rev-vdW-DF2 gives Pd$_2$BaSb$_2$ in P4/mmm (remark: without LO-TO splitting) a maximum zone-center phonon frequency (no LO-TO splitting) of 175 cm-1.
In the lab, LuTaO4 (phase not stated) shows a density of 9.75 g/cm³. LDA gives LuTaO4 in I-4m2 a mass density of 8.492 g/cm3, an average nearest-neighbor distance of 1.991 Å, a lattice constant a of 3.946 Å, a cell length c of 10.55 Å and a mean Lu-site bond distance (CN = 6) of 2.168 Å.
PBEsol predicts that ordered AlP$_{0.5}$Sb$_{0.5}$ in R3m (shear strain of +3.6% between the [1$\bar{1}$00] and [11$\bar{2}$0] directions) has a frequency of the lowest Γ-point optical mode (negative values denote imaginary frequencies) of 68.51 cm-1.
r²SCAN gives AlGaBiInSb$_4$ in Aem2 a ΔE$_f$ of -0.05 eV/atom.